Ca4Bi2O9 (space group P-3c1, trigonal) (at T = 300 K) was studied in DFT-r2SCAN, where its lattice thermal conductivity (kL) equals 5.8 W/(m·K), its lattice thermal conductivity without isotope scattering equals 5.8 W/(m·K), its lattice thermal conductivity at a crystallite size of 100 nm equals 3.3 W/(m·K), its lattice thermal diffusivity (D_lat) equals 2.5 mm²/s, its CV equals 2.33 MJ/(m³ K) and its heat-capacity-weighted mean anharmonic linewidth relative to frequency (%) equals 1.8.

CaAsP (space group C2) (at 300 K) was studied in DFT-r2SCAN, where its lattice thermal conductivity (kL) equals 3.6 W/(m·K), its lattice thermal conductivity without isotope scattering equals 3.6 W/(m·K), its lattice thermal conductivity at a crystallite size of 100 nm equals 2.6 W/(m·K), its lattice thermal diffusivity (D_lat) equals 2.2 mm²/s, its CV equals 1.67 MJ/(m³ K) and its heat-capacity-weighted mean anharmonic linewidth relative to frequency (%) equals 1.7.